hexagonal GaN, Fe dopant on a Ga site (Fe(Ga)), charge -1, spin 2, about Cs symmetry, nucleus: Ga with 4 N at 1.92 to 1.96 Å, 3.15 Å from the atom with the most spin
functional: DD-PBE0 on HSE06 geometries
CQ(⁶⁹Ga): -9.97 MHz
net spin within the atom's Voronoi cell: 0.007 electrons